First-principles data

[HSE06+D3(BJ)] zirconium disulfide (R-3m, rhombohedral), +1% equibiaxial strain in (0001), other strain components zero: calculated lowest direct band-gap energy E_dir = 2.148 eV, energy relative to the unstrained structure = 2.386 meV/atom, average in-plane stress (tensile positive) = 1.738 GPa